Computed values

LiInO2 [No. 166], (11-20) face, 4.8 Å thick film | r²SCAN | calculated minimum vertical band gap: 1.774 eV
V13Ni3 [No. 123], neutral Va_Ni (site 2 of 3), Ni-rich case, periodic cell with 32 atoms | GGA-PBE (remark: doubtful: it includes the strain energy of another functional's geometry) | defect formation energy: 1.95 eV